DFT results

fluorine-terminated m-HfO₂(001) with a bridging F density of 7.6 nm⁻², surface Hf atom (bonded to 4 O and 2 F, and to F of the adsorbate; 1.1 Å below the adsorbate-free surface's top heavy atom) beside intact adsorbed CHF3, adsorbate coverage of 0.95 per nm² by PBEsol ΔSCF on r²SCAN+rVV10 geometries (remark: its lab check passed, but had no case like this; one of several forms of this termination; the surface is metastable, as it has a lower form; its calibration, in a metal, may not carry over; less sure for a transition metal in a compound) -> Hf 4f7/2 binding energy (referenced to the vacuum level of the adsorbate-free surface, calibrated to one measured line) 22.38 eV